We ran ωB97X-D3(BJ) on gaseous InMePh⁺ (singlet, cation of: methyl(phenyl)indium) and found that its shortest center-to-ligand In-C distance is 2.061 Å, its center-to-ligand d$_{max}$(In–C) is 2.081 Å and its angle C-In-C is 180 °.